Simulation summary

According to rev-vdW-DF2, CH3C-covered Al-terminated γ-TiAl(110) (in-plane cell area 1.37 nm²) (remark: not checked against measurements) has a mean formation energy per adsorbate (0.7 per nm², against CH4(g) and H2(g)) of 1.45 eV, a mean formation energy per adsorbate (2.9 per nm², against CH4(g) and H2(g)) of 1.44 eV, a mean formation energy per adsorbate (4.4 per nm², against CH4(g) and H2(g)) of 1.60 eV, a mean formation energy per adsorbate (5.8 per nm², against CH4(g) and H2(g)) of 1.76 eV and a mean formation energy per adsorbate (7.3 per nm², against CH4(g) and H2(g)) of 1.89 eV.
According to PBEsol, the band of the Si-O stretch of OH bonded to Si (mixed with the motion of the slab's own bonds; one mode per cell) at the reacting site after the step O-Hf(C5H5)(NMe2)2* → O-HfH(C5H5)(NMe2)* + MeN=CH2 (earlier: HfCp(NMe2)3 binds at O-H and loses NMe2 as HNMe2) on α-cristobalite SiO2(101) with 4.9 single silanols per nm² (1.6 nm² cell) (remark: such values missed their lab check in r2SCAN+rVV10; the product may have lower forms) has a harmonic wavenumber of 897 cm-1.
At the ωB97M-V//PBE0-D3(BJ) level, the gas-phase reaction Si(NHEt)(NMe2)3 → Si(NH2)(NMe2)3 + C2H4 (remark: not checked against measurements) shows a reaction enthalpy at 298 K of 70.0 kJ/mol, a Gibbs energy of reaction at 298 K and 1 bar of 18 kJ/mol, a Gibbs energy of reaction at 500 K and 1 bar of -18 kJ/mol and a Gibbs energy of reaction at 700 K and 1 bar of -55 kJ/mol.
At the HISS + one-dimensional multiphonon theory with HSE06 coupling level, the C-Zn pair (C_Si–Zn_Si) in diamond cubic Si [No. 227] (total spin moment of 1 μB in the -1 charge state and 0 μB in the -2 charge state) (remark: from an extrapolated curve; other routes probably dominate; such values missed their lab check badly, and real capture can be far faster) shows a direct multiphonon capture cross-section at 300 K (hole capture at charge -2) of 1.6e-20 cm².
At the harmonic transition-state theory on rev-vdW-DF2 level, the reaction SiI2(CH3)2* → SiI2CH3* + CH3* on Mo(110) (remark: this method missed its lab check on barriers; the path may rise further; it probably has a faster way to split; only an estimate, as no saddle converged; further bonds break past the saddle) shows a log10 of the forward rate constant in s⁻¹ (200 °C) of 8.2, a log10 of the forward rate constant in s⁻¹ (300 °C) of 8.9, a log10 of the forward rate constant in s⁻¹ (400 °C) of 9.4, a log10 of the backward rate constant in s⁻¹ (300 °C, per site at unit coverages) of 4.9 and a log10 of the reaction probability per collision from the gas (300 °C) of 0.0.
At the r2SCAN-D4/SMD//B3LYP-D4 level, the aqueous cleavage of the Si-N bond of Si(NH2)3-NHSiH3 (a cluster model of silicon nitride) by water (helped by acetic acid) (3 further explicit waters, etchant at 1 mol/L, associative path) (remark: this method missed its lab check; the change with temperature is unreliable; ωB97M-V's Si-N barriers are far below those from measured etch rates) shows a log10 of the Eyring rate per bond in s⁻¹ (80 °C, 1 mol/L of etchant) of 8.2.
At the r2SCAN level, the P-4m2 phase of Si3Ge with aluminum substituted for 0.694% of its silicon atoms (2.5×10²⁰ dopants per cm³) (ordered alloy, periodic array of neutral dopants, site beside 2 Si and 2 Ge, at the undoped r2SCAN lattice, site symmetry mm2, no spin-orbit coupling) (remark: not checked against measurements; another form is close in energy, and other methods may prefer it) shows a shift of the valence band edge on doping (aligned at the host's cores) of 0.055 eV, a spectral weight kept by the valence band edge of 92 %, a share of the valence band edge on Al of 1.4 %, a shift of the conduction band edge on doping (aligned at the host's cores) of 0.018 eV, a spectral weight kept by the conduction band edge of 99 % and a share of the conduction band edge on Al of 0.3 %.
According to LC-ωPBE-D3(BJ)/SMD//B3LYP-D4, the cleavage of the Si–N bond of the silicon nitride cluster model Si(NH2)F2-NHSiH3 by H3PO4 in aqueous solution (associative pathway, 3 additional explicit waters, etchant concentration 1 mol/L) (remark: this method missed its lab check; in ωB97M-V/SMD it lies below a neighboring minimum, so is no barrier from that side) has a Gibbs energy of the third transition state relative to the separated reactants (H transfer, 25 °C) of -26.7 kJ/mol and a Gibbs energy of the fourth transition state relative to the separated reactants (2 H transfers, 25 °C) of -64.0 kJ/mol.
At the r2SCAN+rVV10 level, the reaction Mo(NMe2)4 → Mo(NMe2)3* + NMe2* (Mo(NMe2)4 = tetrakis(dimethylamido)molybdenum) at a full inhibitor layer of bis(dimethylamino)dimethylsilane (bound by SiMe2(NMe2)2 → SiC4H12N* + C2H6N*; 1.3 per nm²), less one molecule per cell, on bare tungsten(110) (A = 1.48 nm² per cell) (remark: the inhibitors move aside, over an unknown barrier) shows a reacting Mo-N distance at the transition state of 2.82 Å, a reacting Mo-W distance at the transition state of 2.74 Å and a reacting N-W distance at the transition state of 2.12 Å.
At the ωB97X-D3(BJ) level, gaseous YCl3(CO)⁺ (doublet, cation of: carbonyltrichloroyttrium) shows a highest Hirshfeld spin population on one Cl atom of 0.50 and a Hirshfeld spin population on the carbonyl ligand of 0.00.
According to detailed balance with unit sticking on optB88-vdW//rev-vdW-DF2, C2H2 adsorbed on Ru/Si-terminated CsCl-type RuSi(110) (remark: the same calculation in rev-vdW-DF2 missed its lab check on binding energies) has a log10 of the desorption rate constant in s⁻¹ (200 °C) of -0.8, a log10 of the desorption rate constant in s⁻¹ (300 °C) of 2.3 and a log10 of the desorption rate constant in s⁻¹ (400 °C) of 4.5.
According to HSE06 on r2SCAN geometries, a Ga atom (bonded to 4 O at 1.81 to 1.89 Å) in a-InGaZnO4 model prepared by cooling at 3 K/ps (quenched, defect-free, sample ID 4) (remark: such values missed their lab check; a learned potential made the glass) has a quadrupole coupling C_Q of ⁷¹Ga of 15.1 MHz.
At the PBE0-D3(BJ)//ωB97X-D3(BJ) level, gaseous MoCl4(NEt2)⁺ (singlet, cation of: tetrachloro(diethylamido)molybdenum) (remark: the ion is at best metastable) shows an electronic energy of the triplet relative to the singlet of 0.44 eV.
At the detailed balance with unit sticking on r2SCAN+rVV10//rev-vdW-DF2 level, RhCl(CO)2 on Rh(211) (remark: the same calculation in rev-vdW-DF2 missed its lab check on binding energies; some starts fell apart, so it may be short-lived; the slab's lower magnetic state isn't used) shows a log10 of the desorption rate constant in s⁻¹ (200 °C) of -34.4, a log10 of the desorption rate constant in s⁻¹ (300 °C) of -25.4 and a log10 of the desorption rate constant in s⁻¹ (400 °C) of -19.1.
According to transition-state theory with Eckart tunneling on PW6B95-D3(BJ)//ωB97X-D3(BJ), the gas-phase ligand exchange SiHCl3 + Al(N(CH3)2)3 → SiHCl2N(CH3)2 + Al(N(CH3)2)2Cl (remark: not checked against measurements; overstated, as the saddle lies below the reactants) has a log10 of the rate constant in cm³ molecule⁻¹ s⁻¹ (100 °C, high-pressure limit) of -13.4, a log10 of the rate constant in cm³ molecule⁻¹ s⁻¹ (200 °C, high-pressure limit) of -13.9, a log10 of the rate constant in cm³ molecule⁻¹ s⁻¹ (300 °C, high-pressure limit) of -14.2 and a log10 of the rate constant in cm³ molecule⁻¹ s⁻¹ (400 °C, high-pressure limit) of -14.3.
According to B2GP-PLYP-D3(BJ)//ωB97X-D3(BJ), the PtI3 + I⁺ + 2e⁻ channel in the electron ionization of gas-phase PtI4 (remark: not checked against measurements; includes a large, rough spin-orbit shift) has a thermochemical threshold energy at 0 K of 11.56 eV.
At the ωB97M-V//ωB97X-D3(BJ) level, the gas-phase dissociation InMe3(OMe2) → InMe3 + Me2O (remark: not checked against measurements) shows a bond dissociation energy at 0 K of 0.54 eV.
According to r2SCAN+rVV10, Cl2 adsorbed on the clean NiAl(110) surface (coverage 1.08 per nm², reacted: split into 2 × Cl (on Al and Ni), 1 Cl-Cl bond opened) has a nonlocal dispersion term of the adsorption energy of -0.27 eV.
According to r2SCAN, (111) cleavage through a layer of interstitial H in Cu [No. 225] (H in the uncleaved crystal, H areal density 4.52 nm⁻², i.e. 1 per 4 primitive 2D cells, uncharged cell, interlayer spacing 2.06 Å at the cut) has a Bader charge of H of -0.27 e, a shortest H-Cu distance of 1.826 Å and an expansion normal to the sheet of 0.08 Å.
At the B2GP-PLYP-D3(BJ)//ωB97X-D3(BJ) level, the gas-phase dissociative ionization e⁻ + Ta(NMe2)3 → Ta(NMe2)2⁺ + NMe2 + 2 e⁻ (remark: not checked against measurements; a ground state's spin is unsure) shows a thermochemical threshold energy at 0 K of 9.57 eV.
According to harmonic transition-state theory on optB88-vdW//rev-vdW-DF2, the reaction iPr-amd* + O* → CH3CH(CH2)NC(CH3)NCH(CH3)CH3* + OH* on Co(0001) (iPr-amd: N,N'-diisopropylacetamidinate) (remark: the same calculation in rev-vdW-DF2 missed its lab check on barriers) has a log10 of the forward rate constant in s⁻¹ (200 °C, per site at unit coverages) of -3.1, a log10 of the forward rate constant in s⁻¹ (300 °C, per site at unit coverages) of -0.5, a log10 of the forward rate constant in s⁻¹ (400 °C, per site at unit coverages) of 1.4 and a log10 of the backward rate constant in s⁻¹ (300 °C, per site at unit coverages) of 2.3.
According to HSE06 on r2SCAN geometries, a Ga atom (neighbours O at 1.81, 1.81 and 1.84 Å; H at 1.73 Å; nearest metal Zn at 2.72 Å; 1.73 Å from the defect) at an O vacancy holding two H (charge 0; as two H on metals; the missing O was bonded to 1 Ga and 2 Zn; nearest metals Zn at 1.8 Å, Zn at 1.9 Å, Ga at 2.4 Å, Zn at 3.3 Å and Ga at 3.3 Å) in amorphous indium gallium zinc oxide with an atomic ratio of In:Ga:Zn = 1:1:4 (remark: such values missed their lab check; a learned potential made the glass) has a quadrupole coupling C_Q of ⁷¹Ga of 19.7 MHz and a field-gradient asymmetry η of 0.59.
At the LAK on r2SCAN geometries level, an In atom (neighbours O at 2.06, 2.07, 2.09, 2.21 and 2.31 Å; nearest metal Zn at 2.92 Å; 5.73 Å from the defect) at an O vacancy holding one H (charge 0; as H on metal; the missing O was bonded to 1 In, 1 Ga and 1 Zn; nearest metals Ga at 1.8 Å, Zn at 1.9 Å, In at 2.7 Å, Zn at 3.0 Å and Zn at 3.3 Å) in amorphous In-Ga-Zn oxide (In:Ga:Zn = 2:1:2) (remark: not checked against measurements; a learned potential made the glass; it may ionize in a larger cell; the isotropic part lacks core polarization; this form is never the stable one in HSE06) shows an isotropic ¹¹⁵In hyperfine coupling of 112 MHz, a principal ¹¹⁵In hyperfine value (smallest in size) of 107 MHz, a principal ¹¹⁵In hyperfine value (middle in size) of 108 MHz and a principal ¹¹⁵In hyperfine value (largest in size) of 119 MHz.
At the r2SCAN+rVV10//rev-vdW-DF2 level, SiHN(C(CH3)(NCH3))(CH3)* → SiN(C(CH3)(NCH3))(CH3)* + H* on the Ru(10-11) surface (remark: the same calculation in rev-vdW-DF2 missed its lab check; no saddle, as the path falls straight to the products) shows an energy of the proposed path's top above the adsorbed reactant of 0.36 eV.
According to optB88-vdW//rev-vdW-DF2, SiCl3N(CH3)2 adspecies on the Si termination of TaSi2(10-12) (remark: the same calculation in rev-vdW-DF2 missed its lab check on binding energies) has a harmonic free energy of adsorption at 10 Pa (200 °C) of 0.53 eV, a harmonic free energy of adsorption at 10 Pa (300 °C) of 0.80 eV and a harmonic free energy of adsorption at 10 Pa (400 °C) of 1.07 eV.
According to r2SCAN ΔSCF, an O atom (neighbours In at 2.08 Å (which has 6 O), In at 2.17 Å (5 O), In at 2.18 Å (4 O); 2.82 Å from the defect) at an O vacancy (charge 0; the missing O was bonded to 3 In; nearest metals In at 1.9 Å, In at 1.9 Å, In at 2.0 Å, Ga at 3.5 Å and In at 3.8 Å) in amorphous indium gallium zinc oxide with an atomic ratio of In:Ga:Zn = 3:1:1 (remark: not checked against measurements; a learned potential made the glass) has a core-level O 1s binding-energy shift (relative to its element's mean in the defect-free film) of -0.55 eV.
According to r2SCAN on r2SCAN+rVV10 geometries, the reaction Si-H + H2O → Si-OH + H2 of one molecule with one Si-H bond in hydrogenated amorphous silicon nitride (a-SiN:H, 20 at.% H, Si44N62H26 supercell) (3-bond average, typical sites) (remark: barely checked against measurements; the glass is a bond-switching model; probably about 0.2 eV too low, to judge by coupled cluster on molecules) has a transition-state energy (relative to the free gas and the empty glass) of 1.74 eV and an activation barrier (from the molecule's lowest state beside the bond) of 2.26 eV.
According to scalar-relativistic PBE0, an isolated system of one neutral scandium atom and one neutral silver atom (zero of energy at infinitely separated atoms, lowest electronic state obtained) (remark: not checked against measurements) has an interaction energy (1.2 Å apart) of 52.41 eV, an interaction energy (1.3 Å apart) of 34.27 eV, an interaction energy (1.4 Å apart) of 22.39 eV, an interaction energy (1.5 Å apart) of 14.49 eV, an interaction energy (1.6 Å apart) of 9.318 eV and an interaction energy (1.8 Å apart) of 3.594 eV.
At the r2SCAN on HSE06 geometries level, interstitial Ti in monoclinic HfO2 [P21/c] (charge +1, spin 1/2, about Ci symmetry, nucleus: O with 1 Ti at 2.05 Å and 3 Hf at 2.08 to 2.19 Å, 2.05 Å from the atom with the most spin, mean of 2 alike) (remark: in a test radical the isotropic part was over 25% off the all-electron value) shows an isotropic ¹⁷O hyperfine coupling a of -0.10 MHz and an axial ¹⁷O hyperfine coupling b (A∥ = a + 2b) of -1.84 MHz.
At the B3LYP-D4/C-PCM with no outer waters level, [Sb(H2SiO4)(OH)2(H2O)]⁻ in aqueous solution (seesaw, singlet, ligand bound by 1 O, protonated at O ×2; ligand, in any protonation state: silicate) shows a O-H bond length of the most positive H of 0.968 Å, a zero-point energy of 222.6 kJ/mol and a coordination number of Sb of 4.
At the PBEsol at r2SCAN's lattice level, Zr on Al's site next to interstitial H in α-Al2O3 [R-3c] (charge -2, C3 symmetry) shows a bond length H-Al (at the defect) of 1.649 Å.
According to LC-ωPBE-D3(BJ)/SMD//B3LYP-D4, Si-O bond breaking by HF(aq) plus H3O⁺(aq) in SiO2 modeled as a Si(OH)F2-OSi(OH)3 cluster (associative reaction path, 1 M etchant as a preformed complex, 3 added explicit waters) (remark: this method missed its lab check) has a Gibbs energy of the product complex relative to the separated reactants (25 °C) of 29.4 kJ/mol.